DFT results

Formula, Symmetry, Theory, Remark, Net magnetic moment [μB per atom]
monoclinic barium hafnium tantalum oxide (Ba3HfTa4O15), "Pc, No. 7", r²SCAN+rVV10, -, 0.00
hexagonal intermetallic La12Ni23Rh36Bi, "P-6m2, No. 187", r2SCAN, -, 0.00
monoclinic niobium vanadium oxide (NbV3O8), "Cm, No. 8", HSE06, -, 0.00
monoclinic barium zinc vanadium oxide (Ba2ZnV2O8), "P21/c, No. 14", r2SCAN, -, 0.00
orthorhombic ordered Hg0.2Zn0.8Se0.8S0.2, "Imm2, No. 44", r2SCAN, -, 0.00
Ruddlesden-Popper Sr3Fe2O6, I4/mmm, r2SCAN, -, 0.00
Ho4In3, R-3, r²SCAN+rVV10, 4f moments left out, 0.00
tetragonal nickel beryllium tin arsenide (NiBe7Sn8As16), "I-4, No. 82", r2SCAN, -, 0.00
tetragonal intermetallic Ta3Ni, "P42/n, No. 86", r2SCAN, -, 0.00
cubic vanadium indium phosphide (VIn31P32), "P-43m, No. 215", r²SCAN+rVV10, the magnetic order is undecided, 0.03
trigonal magnesium titanium nitride (Mg2TiN2), "P-3m1, No. 164", r²SCAN+rVV10, -, 0.00
cubic intermetallic NbRh7, "Fm-3m, No. 225", r2SCAN, -, 0.00
cubic intermetallic ScRh2Tl, "Fm-3m, No. 225", r2SCAN, -, 0.00
rock-salt BiY, "Fm-3m, No. 225", r2SCAN, -, 0.00
hexagonal scandium zirconium nitride (ScZr2N), "P63/mmc, No. 194", r2SCAN, -, 0.00
orthorhombic potassium gallium telluride (KGaTe2), "Fdd2, No. 43", r²SCAN+rVV10, -, 0.00